Crystal; System; Theory; Remark; Result
V_O with NH added near the interface between amorphous SiO2 and β-Ga2O3(-201); 1.0 Å into the β-Ga2O3 from interface 1; DFT-HSE06; "one site in one model; a metastable level; the passivant doesn't stay bonded at the defect; this method missed its lab check"; "E(+4/+3) − EV(β-Ga2O3) 0.52 eV; E(+3/+2) − EV(β-Ga2O3) 1.54 eV; E(+2/+1) − EV(β-Ga2O3) 0.91 eV; E(+1/0) − EV(β-Ga2O3) 1.18 eV"
O vacancy with 2 N in place of 2 O beside it near the interface of amorphous Al2O3 on β-Ga2O3(-201); 1.1 Å into the β-Ga2O3 from interface 1; HISS; "one site in one model; the same calculation in HSE06 missed its lab check"; E(0/-2) − EV(β-Ga2O3) 4.00 eV